Computed values

| Compound | System | Functional | Remark | Final-state energy with products adsorbed, relative to reactants at infinite separation [eV] | Reaction energy to the fully separated products, referenced to the separated reactants [eV] |
|---|---|---|---|---|---|
| wurtzite-type CoO(0001) surface with a bridging OH coverage of 5.7 nm⁻² (model of the native oxide of Co) | reaction [C4H10O3P]* + Ru(tmm)(CO)3 → [C4H10O3P]Ru(tmm)(CO)2* + CO (Ru(tmm)(CO)3 = tricarbonyl(trimethylenemethane)ruthenium) at a full inhibitor layer of butylphosphonic acid (bound by BuPO3H2 → PC4H10O3* + H*; 2.8 per nm²), in-plane cell area 1.40 nm² | optB88-vdW//r2SCAN+rVV10 | not checked against measurements; this method nearly closes the oxide's gap | 0.50 | 0.54 |
| amorphous WO3 with 4.1 OH per nm² (a model of tungsten's native oxide) | reaction O-H* + MoCl5 → O-MoCl4* + HCl at a full inhibitor layer of trimethoxy(propyl)silane (bound by Si(nPr)(OMe)3 + H* → SiC5H13O2* + CH4O; 2.0 per nm²), 1.46 nm² cell | optB88-vdW//r2SCAN+rVV10 | not checked against measurements; a surface atom is drawn up, over an unknown barrier; one patch of a glass that a learned potential made | -0.61 | 0.14 |